{"compound": "Ti4Ni4GeSi3", "space_group": "Pm", "method": "PBEsol", "remark": "doubtful: the average over energy may be far from the value at the Fermi level itself, and can even change the other way", "density of electronic states g(E) within roughly 0.4 eV on either side of the Fermi level [states/eV per atom]": 0.536}
{"compound": "Sc6Si2Te3Se", "space_group": "#2", "system": "neutral antisite Sc on the Si sublattice, 36-atom host supercell, chemical potentials taken from the elemental phases", "method": "r2SCAN+SOC", "remark": "doubtful: it includes the strain energy of another functional's geometry", "energy of formation [eV]": 4.05}
{"compound": "La2Co2GeSi", "space_group": "#99", "method": "PBEsol+DMFT", "maximum dynamically screened moment of a d shell in the paramagnetic state [μB]": 0.340, "max. instantaneous d moment [μB]": 1.433}
{"compound": "HfZrC", "space_group": "#156", "system": "(11-20)-oriented surface, 4.9 Å thick", "method": "HISS", "WF [eV]": 3.07}